According to r2SCAN+rVV10, BrI in Cmcm has an electron density of states mass of 3.2 m_e, an effective density of conduction states at 300 K of 1.4e+20 per cm³, a distance to the next conduction band of 0.00 eV, a hole mass of 1.3 m_e, a hole density of states mass of 5.3 m_e and an effective density of valence states at 300 K of 3e+20 per cm³.

According to DFT (r2SCAN), 12H-Ba6Na2O17Ru2V2 has an electron density of states mass of 6.5 m_e, an effective density of conduction states at 300 K of 4.2e+20 per cm³, a distance to the next conduction band of its spin of 0.00 eV, a hole mass of 13 m_e, a hole density of states mass of 14 m_e and an effective density of valence states at 300 K of 1.4e+21 per cm³.

At the r2SCAN+U level, CaMn4O8 in P-1 shows an electron density of states mass of 5.5 m_e, an effective density of conduction states at 300 K of 3.2e+20 per cm³, a distance to the next conduction band of its spin of 0.40 eV, a hole mass of 2.6 m_e, a hole density of states mass of 4.1 m_e and an effective density of valence states at 300 K of 2.1e+20 per cm³.

At the r2SCAN+rVV10 level, (C4H10N2)(C6H6O2) in P-1 shows an electron density of states mass of 6.4 m_e, an effective density of conduction states at 300 K of 4e+20 per cm³, a distance to the next conduction band of 0.77 eV, a hole mass of 8.0 m_e, a hole density of states mass of 8.8 m_e and an effective density of valence states at 300 K of 6.6e+20 per cm³.